Calculated properties

gas-phase reaction TiCl4 + HF → TiFCl3 + HCl | ωB97M(2)//PBE0-D3(BJ) (remark: not checked against measurements) | heat of reaction at 298 K (ΔH, negative if exothermic): -20.9 kJ/mol
gas-phase reaction Ru(chd)(CO)2 + SiH3OH → RuH(OSiH3)(chd)(CO)2, second reactant: a molecular model of a lone silanol, in its smallest model; surface modeled: silica; chd: 1,3-cyclohexadiene | PBE0-D3(BJ)//ωB97X-D3(BJ) (remark: not checked against measurements; the path may end in a higher isomer of the product) | heat of reaction ΔH at 298 K: -3.4 kJ/mol
gas-phase reaction SiCl(CH3)3 + cyclo[OSiH2OSiH2OSiH2] → Si(CH3)3(OSiH2OSiH2OSiH2Cl), second reactant: a molecular model of a siloxane ring of three Si; surface modeled: silica | PBE0-D3(BJ)//ωB97X-D3(BJ) (remark: not checked against measurements) | heat of reaction ΔH at 298 K: -24.9 kJ/mol
reaction RhCl(CO)₂(g) + SiH₃N(CH₃)₂(g) → Rh(N(CH₃)₂)(CO)₂(g) + SiH₃Cl(g) (ligand exchange) | PBE0-D3(BJ)//ωB97X-D3(BJ) (remark: not checked against measurements) | heat of reaction ΔH at 298 K: 21.4 kJ/mol
gas-phase reaction Hf(N(CH3)2)3Cp → Hf(CH3NCH2)(N(CH3)2)Cp + HN(CH3)2 | ωB97M(2)//PBE0-D3(BJ) (remark: not checked against measurements) | ΔH_rxn at 298 K: 220.1 kJ/mol
gas-phase reaction Cd(NEtMe)2 → Cd(NHMe)(NEtMe) + C2H4 | CCSD(T)//PBE0-D3(BJ) (remark: not checked against measurements) | heat of reaction at 298 K (ΔH, negative if exothermic): 80.5 kJ/mol
gas-phase reaction Al(C2H5)2(CH3) → Al(C2H5)(CH2)(CH3) + CH3 | PBE0-D3(BJ) (remark: not checked against measurements) | ΔH_rxn at 298 K: 336.5 kJ/mol | entropy of reaction at 298 K and 1 bar: 167 J/(mol K)
gas-phase reaction CH2CCHCCH → CH2CCCCH + H | r²SCAN+rVV10//PBE0-D3(BJ) | ΔH_rxn at 298 K: 311.2 kJ/mol
the gas-phase reaction SeCl2 + H2O → SeCl(OH) + HCl | CCSD(T)//PBE0-D3(BJ) (remark: not checked against measurements) | heat of reaction at 298 K (ΔH, negative if exothermic): 34.8 kJ/mol
the gas-phase reaction SiH3(NiPr2) + NH3 → SiH3(NH2) + HNiPr2 | PBE0-D3(BJ) (remark: not checked against measurements) | heat of reaction at 298 K (ΔH, negative if exothermic): -5.7 kJ/mol | entropy of reaction at 298 K and 1 bar: 25 J/(mol K)
gas-phase reaction SiF4 → SiF3 + F | ωB97M(2)//PBE0-D3(BJ) | ΔH_rxn at 298 K: 675.5 kJ/mol
the gas-phase reaction AlHBr2 → AlHBr + Br | optB88-vdW//PBE0-D3(BJ) (remark: not checked against measurements) | ΔH_rxn at 298 K: 400.0 kJ/mol